Computed values

A two-dimensional (2D) nanosheet of Sc2Te3 (R-3m) (2 layers) was studied in vdW-DF-cx, where its theoretical energy band gap equals 0.35 eV.